DFT results

| formula | space group | system | theory | ΔEf [eV] |
|---|---|---|---|---|
| GaAl₃N₃P | Cm | neutral N vacancy defect (site 6 of 6), supercell size: 32 atoms, reference: pure elements | DFT-r2SCAN | 5.20 |